At the DFT (r2SCAN) level, ScHfZr2P4 [P2/m] shows an interband contribution to ε$_2$ at 3 eV of 10 and an interband contribution to ε$_2$ at 5 eV of 9.7.
At the DFT (r2SCAN) level, cubic strontium nitride fluoride [Fd-3m] shows a magnitude of the N quadrupole coupling constant of 0.420 MHz, a highest nuclear quadrupole resonance frequency of nitrogen of 0.315 MHz, a V$_{zz}$ at the F nucleus of 1.24 ×10²¹ V/m² and an EFG asymmetry (F) of 0.00.
According to DFT (r2SCAN), rhombohedral Sr$_2$Au$_6$Zn$_3$ [R-3c] has a magnitude of the Zn quadrupole coupling constant of 11.6 MHz and a highest nuclear quadrupole resonance frequency of zinc of 3.12 MHz.
At the DFT (r2SCAN) level, orthorhombic Ca$_2$PdPtSn$_4$ [Amm2] shows a plasma energy of 4.64 eV, a square root of the mean-square Fermi velocity of 7.81 ×10⁵ m/s, a figure of merit ρ$_{0λ}$ of 18.7 ×10⁻¹⁶ Ω m², a ħω_p,min of 4.47 eV, a maximum plasma frequency of 4.90 eV and a product of resistivity and electron mean free path along the most favourable axis of 15.8 ×10⁻¹⁶ Ω m².
At the r²SCAN+rVV10 level, tetragonal FrLi$_2$I$_3$ [P-4m2] shows an in-plane electron effective mass m*$_{ab}$ of 0.31 m0 and an effective mass of electrons along the crystallographic c axis of 0.38 m0.
At the DFT (r2SCAN) level, monoclinic Ca$_3$La$_2$Pd$_4$ [P2$_1$/c] shows a distance between nearest palladium atoms of 2.77 angstrom, a minimum Ca–Pd interatomic distance of 2.92 angstrom and a minimum La–Pd interatomic distance of 3.03 angstrom.
According to r²SCAN+rVV10, monoclinic Bi$_5$O$_7$I [C2/m] has a hole effective mass along the b axis of 0.62 m0, an effective hole mass along a direction tilted 3° from the c axis of 10 m0 and a hole effective mass m$_h$* at 3° from the (100) normal of 33 m0.
According to DFT (r2SCAN), tetragonal Sc$_2$Mg$_2$AuHgZn$_2$ [P-4m2] has a mean Bader effective charge Q$_B$ of Sc of 1.51 e, a mean Bader effective charge Q$_B$ of Mg of 1.57 e, a mean Bader effective charge Q$_B$ of Au of -2.26 e, a mean Bader effective charge Q$_B$ of Hg of -1.90 e and a mean Bader effective charge Q$_B$ of Zn of -1.00 e.
According to DFT (r2SCAN), triclinic Ti$_2$Nb$_6$Mo [P-1] has a spectral extent of optical hyperbolicity of 0.00 eV and an average interband dielectric loss factor ε″ over the 800–2500 nm band of 58.
At the DFT (r2SCAN) level, tetragonal CaY$_2$Au$_3$ [P4/mmm] shows a spectral extent of optical hyperbolicity of 0.00 eV and an average interband dielectric loss factor ε″ over the 800–2500 nm band of 23.
According to r²SCAN+U+rVV10, monoclinic MnAl$_2$I$_4$Br$_4$ [C2/m] has a maximum integrated spin magnetization within an atomic sphere of 4.59 μ_B.
At the r²SCAN+rVV10 level, La4SiSbN [Cmcm] shows a shear elastic modulus of 27.3 GPa, an E of 72.0 GPa, a Poisson coefficient of 0.32, a density ρ of 6.00 g/cm^3, a bulk modulus −V(∂P/∂V) of 66.4 GPa and a universal elastic anisotropy (A$_U$) of 0.75.
At the DFT (r2SCAN) level, cubic WMn$_5$ [F-43m] shows a CIE 1976 lightness of 83, a CIELAB a* (+ red, − green) of 0.00, a CIELAB yellow-blue coordinate b* of 2 and a CIELAB chroma C* of 2.
At the r²SCAN+rVV10 level, monoclinic Cd(H$_2$PO$_4$)$_2$·2H$_2$O [P2$_1$/c] shows a DOS effective mass m*$_{DOS}$ (holes) of 13 m0, an effective valence band density of states (300 K) of 1.2e+21 cm^-3 and an energy separation ΔE to the next valence band of 0.00 eV.
According to hybrid DFT (HSE06), Th3P4-type Nd$_3$Te$_4$ (remark: 4f levels left out) has a theoretical bandgap energy of 0.0 eV.
According to r²SCAN+rVV10, monoclinic C$_{10}$H$_{12}$I$_8$N$_2$Te [C2/c] has a Te 5s PDOS per atom integrated over occupied states of 2.0, a normalized first moment of the occupied Te 5s projected density of states about the VBM of -11.56 eV, a Te 5p PDOS per atom integrated over occupied states of 3.1, a normalized first moment of the occupied Te 5p projected density of states about the VBM of -4.20 eV, an I 5p PDOS per atom integrated over occupied states of 5.2 and a normalized first moment of the occupied I 5p projected density of states about the VBM of -1.42 eV.
At the hybrid DFT (HSE06) level, monoclinic Ag$_2$Al$_2$TeS$_3$ [C2] shows a theoretical bandgap energy of 2.6 eV.
According to r²SCAN+rVV10, La6As5S [C2/m] has an optical reflectivity R at 450 nm of 30 %, an optical reflectivity R at 550 nm of 31 %, an optical reflectivity R at 633 nm of 33 % and an optical reflectivity R at 650 nm of 33 %.
At the DFT (r2SCAN) level, orthorhombic BaNi$_2$Ge$_2$ [Pnma] shows an elastic modulus c$_{44}$ of 25.0 GPa, an elastic modulus c$_{55}$ of 31.2 GPa and an elastic modulus c$_{66}$ of 33.6 GPa.
At the DFT (r2SCAN) level, triclinic ZnGa$_3$Al [P-1] shows a Zn 3d PDOS per atom integrated over occupied states of 9.9, a Zn 3d-band center vs. E$_F$ (occupied states) of -7.83 eV, a Ga 4s PDOS per atom integrated over occupied states of 1.2, a Ga 4s-band center vs. E$_F$ (occupied states) of -5.87 eV, a Ga 4p PDOS per atom integrated over occupied states of 2.1 and a Ga 4p-band center vs. E$_F$ (occupied states) of -4.07 eV.
According to DFT (r2SCAN), trigonal KHgInF$_6$ [P-31c] has a ΔE$_f$ of -2.5 eV atom⁻¹.
According to DFT (r2SCAN), monoclinic Cr$_2$TiS$_4$ [C2/m] has a site-resolved magnetic moment (Cr) of 2.97 μ_B and a site-resolved magnetic moment (Ti) of 1.08 μ_B.
According to DFT (r2SCAN), rhombohedral ZnIn$_2$GeO$_6$ [R3] has a hole effective mass in the ab plane of 2.7 m0 and a hole mass parallel to the c-axis of 3.4 m0.
According to r²SCAN+rVV10, NaSn2As2 [R-3m] has an interband contribution to ε$_2$ at 0.5 eV of 0.01, an interband contribution to ε$_2$ at 0.75 eV of 0.48, an interband contribution to ε$_2$ at 1 eV of 8.6, an interband contribution to ε$_2$ at 1.25 eV of 18, an interband contribution to ε$_2$ at 1.5 eV of 8.3 and an interband contribution to ε$_2$ at 2 eV of 12.
According to DFT (r2SCAN), orthorhombic YScPt$_4$Si$_2$ [Amm2] has an interband contribution to ε$_2$ at 3 eV of 17 and an interband contribution to ε$_2$ at 5 eV of 9.4.
According to r²SCAN+U, monoclinic Ca$_2$CoTeO$_6$ [P2$_1$/c] has an absolute value of the spin moment μ$_S$ at the Co site (SOC included) of 2.61 μ_B.
At the DFT (r2SCAN) level, tetragonal LaY$_3$Al$_4$ [P4/mmm] shows a real part of the dielectric constant at a wavelength of 633 nm of -2.8 and an imaginary dielectric function ε$_2$(633 nm) of 32.
According to DFT (r2SCAN), thortveitite-type magnesium pyroarsenate has a V$_{zz}$ at the Mg nucleus of 1.24 ×10²¹ V/m², an EFG asymmetry (Mg) of 0.31, a magnitude of the Mg quadrupole coupling constant of 5.98 MHz, a highest nuclear quadrupole resonance frequency of magnesium of 1.76 MHz, a V$_{zz}$ at the As nucleus of 16.5 ×10²¹ V/m² and an EFG asymmetry (As) of 0.05.
According to r²SCAN+U, monoclinic LiMoP$_2$O$_7$ [P2$_1$] has a ΔE$_f$ of -2.5 eV atom⁻¹.
According to DFT (r2SCAN), tetragonal Ca$_2$MgZn$_3$Ga$_4$ [P-4m2] has a partial DOS of Ca 3d states at E$_F$ per eV and Ca atom of 0.37, a partial DOS of Zn 3d states at E$_F$ per eV and Zn atom of 0.015, a partial DOS of Ga 4s states at E$_F$ per eV and Ga atom of 0.043 and a partial DOS of Ga 4p states at E$_F$ per eV and Ga atom of 0.63.
At the DFT (r2SCAN) level, orthorhombic SrIr$_2$Si$_2$ [Fddd] shows an unscreened free-electron (Drude) plasma energy of 2.27 eV, a lowest bare plasma energy over all polarisations of 1.60 eV, a first (lowest) plasmon energy of 16.85 eV, a solar energy absorption of an opaque layer of 56 %, a T$_{lum}$ (film thickness 10 nm) of 47 % and a spectral extent of optical hyperbolicity of 0.00 eV.
According to r²SCAN+U+rVV10, monoclinic RbLiCoI$_4$ [P2$_1$/m] has an average Bader volume of Rb of 30.9 Å3, an average Bader volume of Li of 4.4 Å3, an average Bader volume of Co of 15.1 Å3 and an average Bader volume of I of 52.0 Å3.